First-principles data

- B2AsSb (P-4m2): HSE06@PBE theoretical band-gap energy 1.39 eV
- GaNaTe2 (I-42d): GGA-PBEsol hole effective mass (harmonic mean over directions) 0.357 m0, elastic stiffness coefficient c11 46.28 GPa, elastic stiffness coefficient c12 20.93 GPa, elastic stiffness coefficient c13 19.78 GPa, elastic stiffness coefficient c33 17.79 GPa